DFT results

* Föppl-structure lithium peroxide, +1.5% biaxial strain in the (0001) plane: r²SCAN (remark: doubtful) reciprocal of the direction-averaged inverse hole effective mass 2.857 mₑ
* TaHf2NbGe4 in Pmmm, +2.4% biaxial strain in the (001) plane: r²SCAN average volume per atom 18 Å^3/atom
* ordered Mg0.5Zn0.5O in P3m1, +1.5% biaxial strain in the (0001) plane: GW (G0W0@PBE) calculated E_g 3.7 eV; vs expt.: Mg0.5Zn0.5O (alloy): band gap 4.5 eV (film)
* InAl2BSb4 in P3m1: r²SCAN D(E) averaged from about 0.2 eV below to about 0.2 eV above E_F 0.058 states/eV per atom
* H2FeO2, freestanding sheet, -1% biaxial strain in its plane: MACE-MPA-0 (machine-learned potential) lowest zone-centre optic mode frequency (negative when imaginary) 188.1 cm^-1
* defect chalcopyrite zinc thiogallate, +2% biaxial strain in the (001) plane: AM05 CBM effective mass 0.22 mₑ
* Th2Sb2SeS in P2_1/m, at 3 GPa: PBEsol average volume per atom 24 Å^3/atom
* scandium aluminate in R3c: PBE calculated E_g 4.8 eV